First-principles data

CCaNi3Zn (space group P6/mmm, hexagonal) | r2SCAN | ε″ (interband, 0.5 eV): 61 | ε″ (interband, 0.75 eV): 43 | ε″ (interband, 1 eV): 29 | ε″ (interband, 1.25 eV): 27 | ε″ (interband, 1.5 eV): 21 | ε″ (interband, 2 eV): 19
C2TaY (space group Pnma, orthorhombic) | r2SCAN | ε″ (interband, 0.5 eV): 26 | ε″ (interband, 0.75 eV): 20 | ε″ (interband, 1 eV): 16 | ε″ (interband, 1.25 eV): 17 | ε″ (interband, 1.5 eV): 16 | ε″ (interband, 2 eV): 16
Sr5Pd2Ga (space group I4/mcm) | r2SCAN | ε″ (interband, 0.5 eV): 54 | ε″ (interband, 0.75 eV): 32 | ε″ (interband, 1 eV): 28 | ε″ (interband, 1.25 eV): 23 | ε″ (interband, 1.5 eV): 20 | ε″ (interband, 2 eV): 13
AlGaPd (space group F-43m, cubic) | r2SCAN | ε″ (interband, 0.5 eV): 23 | ε″ (interband, 0.75 eV): 21 | ε″ (interband, 1 eV): 17 | ε″ (interband, 1.25 eV): 7.8 | ε″ (interband, 1.5 eV): 4.4 | ε″ (interband, 2 eV): 2.3
TaV2Rh (space group Ama2) | r2SCAN | ε″ (interband, 3 eV): 15 | ε″ (interband, 5 eV): 12
AgCoTe2 (space group R-3m, rhombohedral) | r2SCAN+rVV10 | ε″ (interband, 0.5 eV): 2.4 | ε″ (interband, 0.75 eV): 0.62 | ε″ (interband, 1 eV): 6.8 | ε″ (interband, 1.25 eV): 13 | ε″ (interband, 1.5 eV): 11 | ε″ (interband, 2 eV): 15
AlPd2Sr2 (space group C2/c, monoclinic) | r2SCAN | ε″ (interband, 0.5 eV): 63 | ε″ (interband, 0.75 eV): 50 | ε″ (interband, 1 eV): 45 | ε″ (interband, 1.25 eV): 29 | ε″ (interband, 1.5 eV): 21 | ε″ (interband, 2 eV): 12
Ga12Hf3Sc (space group P4mm, tetragonal) | r2SCAN | ε″ (interband, 0.5 eV): 36 | ε″ (interband, 0.75 eV): 29 | ε″ (interband, 1 eV): 30 | ε″ (interband, 1.25 eV): 32 | ε″ (interband, 1.5 eV): 35 | ε″ (interband, 2 eV): 40
CaMgZn (space group Pbcm) | r2SCAN | ε″ (interband, 0.5 eV): 105 | ε″ (interband, 0.75 eV): 64 | ε″ (interband, 1 eV): 43 | ε″ (interband, 1.25 eV): 39 | ε″ (interband, 1.5 eV): 24 | ε″ (interband, 2 eV): 10
F6KPd (space group R-3m, rhombohedral) | r2SCAN | ε″ (interband, 0.5 eV): 0.41 | ε″ (interband, 0.75 eV): 0.21 | ε″ (interband, 1 eV): 1.2 | ε″ (interband, 1.25 eV): 2.1 | ε″ (interband, 1.5 eV): 1.6 | ε″ (interband, 2 eV): 1.3
CuIr4Si3Y2 (space group P-4m2, tetragonal) | r2SCAN | ε″ (interband, 0.5 eV): 43 | ε″ (interband, 0.75 eV): 41 | ε″ (interband, 1 eV): 39 | ε″ (interband, 1.25 eV): 20 | ε″ (interband, 1.5 eV): 21 | ε″ (interband, 2 eV): 23
CeFeSi-type GdGeTi | r2SCAN | ε″ (interband, 0.5 eV): 23 | ε″ (interband, 0.75 eV): 26 | ε″ (interband, 1 eV): 18 | ε″ (interband, 1.25 eV): 18 | ε″ (interband, 1.5 eV): 17 | ε″ (interband, 2 eV): 16
Pd20Sb7 (space group R-3, rhombohedral) | r2SCAN | ε″ (interband, 0.5 eV): 102 | ε″ (interband, 0.75 eV): 56 | ε″ (interband, 1 eV): 40 | ε″ (interband, 1.25 eV): 27 | ε″ (interband, 1.5 eV): 20 | ε″ (interband, 2 eV): 16
VW3Mo2 (space group Cmmm) | r2SCAN | ε″ (interband, 3 eV): 20 | ε″ (interband, 5 eV): 23
oP10-B4Cr | r2SCAN | ε″ (interband, 0.5 eV): 46 | ε″ (interband, 0.75 eV): 23 | ε″ (interband, 1 eV): 15 | ε″ (interband, 1.25 eV): 13 | ε″ (interband, 1.5 eV): 16 | ε″ (interband, 2 eV): 17
Ca2MgAg (space group P4/mmm) | r2SCAN | ε″ (interband, 0.5 eV): 43 | ε″ (interband, 0.75 eV): 11 | ε″ (interband, 1 eV): 5.0 | ε″ (interband, 1.25 eV): 3.6 | ε″ (interband, 1.5 eV): 6.9 | ε″ (interband, 2 eV): 6.6
La3Si2Zn3 (space group Cmcm, orthorhombic) | r2SCAN | ε″ (interband, 3 eV): 11 | ε″ (interband, 5 eV): 8.5
CuLa2 (space group I4/mmm, tetragonal) | r2SCAN | ε″ (interband, 0.5 eV): 36 | ε″ (interband, 0.75 eV): 45 | ε″ (interband, 1 eV): 37 | ε″ (interband, 1.25 eV): 32 | ε″ (interband, 1.5 eV): 30 | ε″ (interband, 2 eV): 20
Fe3MoSc2 (space group P63/mmc, hexagonal) | r2SCAN | ε″ (interband, 3 eV): 18 | ε″ (interband, 5 eV): 8.1
Ni7P2Sb (space group I4/mmm, tetragonal) | r2SCAN | ε″ (interband, 0.5 eV): 59 | ε″ (interband, 0.75 eV): 56 | ε″ (interband, 1 eV): 23 | ε″ (interband, 1.25 eV): 24 | ε″ (interband, 1.5 eV): 21 | ε″ (interband, 2 eV): 16
MnZr3 (space group P4/mmm, tetragonal) | r2SCAN | ε″ (interband, 0.5 eV): 83 | ε″ (interband, 0.75 eV): 55 | ε″ (interband, 1 eV): 53 | ε″ (interband, 1.25 eV): 42 | ε″ (interband, 1.5 eV): 30 | ε″ (interband, 2 eV): 17
Nb2Si2Y (space group I4/mmm, tetragonal) | r2SCAN | ε″ (interband, 0.5 eV): 19 | ε″ (interband, 0.75 eV): 17 | ε″ (interband, 1 eV): 20 | ε″ (interband, 1.25 eV): 22 | ε″ (interband, 1.5 eV): 24 | ε″ (interband, 2 eV): 24
BaGa (space group R-3m) | r2SCAN+rVV10 | ε″ (interband, 3 eV): 5.5 | ε″ (interband, 5 eV): 5.0
GeLa4S2Te (space group P2/m, monoclinic) | r2SCAN+rVV10 | ε″ (interband, 0.5 eV): 20 | ε″ (interband, 0.75 eV): 9.5 | ε″ (interband, 1 eV): 6.2 | ε″ (interband, 1.25 eV): 6.2 | ε″ (interband, 1.5 eV): 7.4 | ε″ (interband, 2 eV): 5.8